Simulation summary

At the HSE06 level, rhombohedral Ca2AlNbO6 in R-3, #148 shows a theoretical smallest valence-to-conduction band separation at the same k-point of 5.15 eV.

At the r²SCAN level, the (20-23) face of hexagonal MnAl2Si in P63/mmc, #194 shows a γ_surf of 1.56 J m⁻².

According to r²SCANh, Ag32IrO16N15S8 in P1 has an enthalpy of formation of -0.01 eV per atom.

At the r²SCAN level, the (010) face of orthorhombic MnFe2B3 in Cmcm, #63 (slab: large) shows a H adsorption energy (r2SCAN) of -0.11 eV.

At the HSE06 level, Sr5Ta6O20 in P-1 shows a theoretical VBM–CBM gap of 4.38 eV.

At the r²SCAN+rVV10 level, Li3Ba3LaSm2O9 in C2221 (remark: 4f moments left out) shows a magnetic moment per atom of 0.00 Bohr magnetons per atom.

At the r²SCAN level, monoclinic Nd3Si6N11 in P21/c, #14 shows a volumetric mass density of 5.13 g cm⁻³ and a formation energy ΔE_cp relative to the most competing phases of 42 meV/atom.

According to G0W0 from r²SCAN, Zn3TeS2 in Cc has a theoretical fundamental band gap from G₀W₀ of 2.95 eV.